First-principles data

Q: What does WC give for Pd5Ag7(1 0 0) (space group C2/m) (film 6.4 angstroms in thickness) (remark: doubtful: it includes the strain energy of another functional's geometry)?
A: The γ_surf is 1.5 J/m^2.

Task: estimate the DFT-PBEsol result for ScTi3In3(10-10) (space group P63/m) (film 14.2 angstroms in thickness).
Answer: γ_surf 1.9 J/m^2

Task: estimate the WC result for the (11-20) surface of RbKAg2Te2 (space group P-3m1) (9.5 Å film) (remark: doubtful: it includes the strain energy of another functional's geometry).
Answer: γ_surf 0.4 J/m^2

Task: estimate the SevenNet-0+D3(BJ) (machine-learned potential) result for the (001) surface of NaInSi2O6 (space group C2/c) (5.1 Å film).
Answer: γ_surf 1.4 J/m^2

Task: estimate the HSEsol result for Ba2Sr6Ca(1 0 0) (space group C2/m) (film 12.6 angstroms in thickness) (remark: doubtful: it includes the strain energy of another functional's geometry).
Answer: γ_surf 0.4 J/m^2

Q: What does DFT-PBEsol give for a (3 1 1) slab of lithium oxide (Li2O) (space group Fm-3m) (film 13.8 angstroms in thickness)?
A: The γ_surf is 1.5 J/m^2.

Q: What does DFT-HSE06 give for Ca8Ga2Si(1 1 0) (space group C2/m) (film 9.9 angstroms in thickness) (remark: doubtful: it includes the strain energy of another functional's geometry)?
A: The γ_surf is 0.7 J/m^2.

Task: estimate the DFT-HSE06 result for FrPbCO3F(11-20) (space group P-6m2) (film 5.4 angstroms in thickness).
Answer: γ_surf 0.1 J/m^2

Task: estimate the DFT-HSE06 result for FeRhPd(1 1 0) (space group P4/nmm) (film 5.7 angstroms in thickness) (remark: doubtful: it includes the strain energy of another functional's geometry).
Answer: γ_surf 1.8 J/m^2

Task: estimate the SevenNet-l3i5 (machine-learned potential) result for Co3Ni(11-20) (space group R-3m) (film 4.9 angstroms in thickness).
Answer: γ_surf 2.7 J/m^2

Task: estimate the r²SCAN+SOC result for SrMg2PtGa(1 0 0) (space group I4mm) (film 8.7 angstroms in thickness) (remark: doubtful: it includes the strain energy of another functional's geometry).
Answer: γ_surf 0.9 J/m^2

Q: What does DFT-HSE06 give for Fr5Br4I(1 0 0) (space group Immm) (film 5.2 angstroms in thickness)?
A: The γ_surf is 0.1 J/m^2.

Task: estimate the WC result for the (0001) surface of Pt3In (space group P63/mmc) (4.6 Å film) (remark: doubtful: it includes the strain energy of another functional's geometry).
Answer: γ_surf 1.6 J/m^2

Task: estimate the DFT-r2SCAN result for Ba2YS3(0 1 0) (space group C2/m) (film 12.6 angstroms in thickness).
Answer: γ_surf 0.9 J/m^2

Q: What does r²SCAN+SOC give for Nb3W2Mo4(10-10) (space group P-3m1) (film 3.9 angstroms in thickness) (remark: doubtful: it includes the strain energy of another functional's geometry)?
A: The γ_surf is 3.1 J/m^2.

Task: estimate the r²SCAN+SOC result for Ca2Pd4InSn(10-10) (space group P-3m1) (film 3.9 angstroms in thickness).
Answer: γ_surf 1.2 J/m^2